Simulation summary

compound, symmetry, method, remark, result
monoclinic ZnIn2SeS3, "Cm, No. 8", PBEsol, -, "reciprocal of the direction-averaged inverse hole effective mass 0.369 mₑ; Voigt–Reuss–Hill shear modulus 21.95 GPa; VRH-averaged elastic modulus E 56.08 GPa; largest normal-mode wavenumber at the simulation cell's Brillouin-zone center 315.6 cm-1; energy of mixing ΔE_mix (reference states: ZnIn2Se4 and ZnIn2S4, both in space group P-42m) 1.947 meV/atom; Poisson's ratio from the Hill-averaged bulk and shear moduli 0.277"
cubic NaNbRhIn, "F-43m, No. 216", HSE06, doubtful, reciprocal of the direction-averaged inverse hole effective mass 0.391 mₑ
orthorhombic ordered Mg0.5Zn0.5GaAlO4, "Imm2, No. 44", vdW-DF-cx, doubtful, reciprocal of the direction-averaged inverse hole effective mass 1.918 mₑ
monoclinic ordered Mg0.2Zn0.8Se0.2S0.8, "Cm, No. 8", PBEsol, -, reciprocal of the direction-averaged inverse hole effective mass 0.404 mₑ
monoclinic ordered In0.25Al0.75P0.5Sb0.5, "C2, No. 5", PBEsol, -, reciprocal of the direction-averaged inverse hole effective mass 0.233 mₑ; Voigt–Reuss–Hill shear modulus 33.17 GPa; VRH-averaged elastic modulus E 84.96 GPa; largest normal-mode wavenumber at the simulation cell's Brillouin-zone center 421.5 cm-1; Poisson's ratio from the Hill-averaged bulk and shear moduli 0.281; empirically estimated Vickers hardness 5.009 GPa
monoclinic WSTe, "Pm, No. 6", rVV10, -, reciprocal of the direction-averaged inverse hole effective mass 1.350 mₑ
monoclinic CdAl4Sb3AsSe, "Pm, No. 6", r2SCAN, -, reciprocal of the direction-averaged inverse hole effective mass 0.257 mₑ; 50th-percentile optical transition energy 4.249 eV
cubic ordered CdTe0.25Se0.75, "P-43m, No. 215", r2SCAN, -, "reciprocal of the direction-averaged inverse hole effective mass 0.215 mₑ; largest normal-mode wavenumber at the simulation cell's Brillouin-zone center 174.6 cm-1; energy of mixing ΔE_mix (reference states: CdSe and CdTe, both in space group F-43m) 11.39 meV/atom"
tetragonal NiTaO4, "I4_1md, No. 109", N12-SX, -, reciprocal of the direction-averaged inverse hole effective mass 1.640 mₑ; highest spin magnetic moment among all atomic sites 0.905 Bohr magnetons
ZrSnSSe3, Pm, r2SCAN+D3(BJ), -, reciprocal of the direction-averaged inverse hole effective mass 0.542 mₑ
orthorhombic ordered Ba0.5Sr0.25Ca0.25S, "Cmmm, No. 65", PBEsol, doubtful, reciprocal of the direction-averaged inverse hole effective mass 0.513 mₑ
trigonal MgYCuP2, "P3m1, No. 156", WC, doubtful: the gap is so narrow that the bands may be inverted, reciprocal of the direction-averaged inverse hole effective mass 0.250 mₑ
tetragonal BaIn2Ir4Sn4, "I-42m, No. 121", r2SCAN+D3(BJ), doubtful: the gap is so narrow that the bands may be inverted, reciprocal of the direction-averaged inverse hole effective mass 0.470 mₑ
tetragonal ordered In0.6Al0.4As0.2Sb0.8, "I-4m2, No. 119", r2SCAN+D3(BJ)-ATM, -, reciprocal of the direction-averaged inverse hole effective mass 0.100 mₑ
tetragonal Na2ZnSnS4, "I-42m, No. 121", PBEsol, -, reciprocal of the direction-averaged inverse hole effective mass 1.556 mₑ; Voigt–Reuss–Hill shear modulus 7.92 GPa; VRH-averaged elastic modulus E 22.30 GPa; single-crystal elastic constant C11 46.47 GPa; single-crystal elastic constant C12 41.97 GPa; single-crystal elastic constant C13 29.85 GPa
monoclinic Tl2ZrBr6, "C2/m, No. 12", LAK, -, reciprocal of the direction-averaged inverse hole effective mass 1.605 mₑ